DFT results

LaPtGaN (P4/nmm, #129), uniaxially strained by +2.4% along [100] by r2SCAN => density of electronic states g(E) within roughly 0.2 eV on either side of the Fermi level 0.314 states/eV per atom, total energy per atom referenced to zero strain 2.883 meV/atom, applied uniaxial stress (σ > 0 for tension) 2.291 GPa
La2Pd3CuAl4 (P-4m2) by r2SCAN => a 4.411 angstrom, cell length c 10.03 angstrom, ρ 6.541 g cm⁻³, mean distance to the closest neighbouring atom 2.676 angstrom
In3As2Sb (Immm, #71), (001) in-plane biaxial strain of +1% by HSE06 => density of electronic states g(E) within roughly 0.2 eV on either side of the Fermi level 0.488 states/eV per atom, total energy per atom referenced to zero strain 1.539 meV/atom, ⟨σ∥⟩ (tension positive) 0.887 GPa
YNi3B2 (P6/mmm, #191) by PBEsol => C33 304.9 GPa, C44 124.3 GPa, ν_VRH 0.291, polycrystalline P-wave velocity 6.782 km s⁻¹, transverse sound velocity vt of the polycrystalline aggregate 3.679 km s⁻¹, Debye characteristic temperature from elastic data 551.9 K
Nb3InN (Cmcm, #63) by PET-MAD-S 1.6 (machine-learned potential) => incompressibility 139 GPa
Co2Ni3Pt3Al4 (Pm, #6) by v2-sregTM => magnetic moment 0.29 μB per atom
InGa2Al2P5 (C222_1, #20) by HSE06 => ρ 3.595 g cm⁻³, mean distance to the closest neighbouring atom 2.386 angstrom, a 5.551 angstrom, lattice constant b 27.77 angstrom, cell length c 5.550 angstrom
LaInWO6 (P312, #149) by PBEsol => average volume per atom 14.2 Å3/atom
L12 Ni3Fe (Pm-3m), +4.5% biaxial strain in the (111) plane, other dimensions held by HSE06 => magnetic moment 1.53 μB per atom; vs experiment: unstrained Ni3Fe (Cu3Au type, Pm-3m): saturation moment per atom = 1.2 μB (0 K, ordered state)
TiPt2S2Se4 (Cm, #8) by rev-vdW-DF2 => average volume per atom 20.6 Å3/atom
Y2Ni3 (Cmce, #64) by HSE06 => lowest optical phonon frequency at Γ (imaginary shown as negative) 57.15 cm⁻¹
Pd2GeS6 (C2/m) by PBEsol => directionally averaged hole effective mass (harmonic mean) 1.087 m₀